formula, space group, functional, result
EuGa2, Immm, r2SCAN, shear modulus 30 GPa; tensile modulus 75 GPa
CdF6InRb, Ima2, r2SCAN, formation energy from the elements -2.7 eV/atom